formula & space group & case & method & remark & result & lab value \\
\hline
rhombohedral La2PoH4 & R-3m & neutral vacant H site (6-fold site), 49-atom supercell, referenced to the pure elements & r2SCAN & - & formation energy E_f 1.1 eV & - \\
tetragonal barium lanthanum manganese sulfide (BaLaMn2S5) & P4/mmm & neutral S on the Mn site, 36-atom supercell & r²SCAN+rVV10 & not the ground state & DOS near E_F (about ±0.4 eV) 0.222 states/eV per atom; spin polarisation of the electronic states near the Fermi level 74.18 %; net spin magnetic moment per cell 27.02 Bohr magnetons; largest on-site spin moment 3.981 Bohr magnetons & - \\
α-Ti & P63/mmc & Ga substituting for Ti, 2.08% Ga & WC & - & DOS near E_F (about ±0.4 eV) 1.296 states/eV per atom & - \\
tetragonal magnesium telluride & P42/mnm & - & PET-OMat-S+D3(BJ) (machine-learned potential) & - & formation energy from the elements -0.8 eV atom⁻¹ & MgTe (wurtzite (B4), P63mc): formation enthalpy -208 kJ/mol (298 K) \\
Co2ZnSn4 & R-3m & - & HSE06 & doubtful: it includes the strain energy of another functional's geometry & formation energy from the elements 0.1 eV atom⁻¹ & - \\
(0 0 1) monoclinic intermetallic Ag6Al surface & C2/m & 18.8 Å thick film & r2SCAN & - & surface formation energy 1.1 J/m^2 & - \\
trigonal In2Al4As3Sb3 & P3m1 & Te replacing Sb (site 3 of 3), 1 out of 12 & HSE06 & doubtful: it includes the strain energy of another functional's geometry & substitutional energy 0.3 eV & - \\
orthorhombic barium strontium chloride (Ba2SrCl6) & Immm & - & PET-OMat-S (machine-learned potential) & - & Hill shear modulus 11.57 GPa; VRH-averaged elastic modulus E 30.73 GPa; polycrystalline Poisson's ratio ν (Hill average) 0.328; longitudinal wave velocity of the polycrystalline aggregate 3.710 km s⁻¹; aggregate shear-wave velocity V_S 1.877 km s⁻¹; elastic Debye temperature θ_D 196.7 K & - \\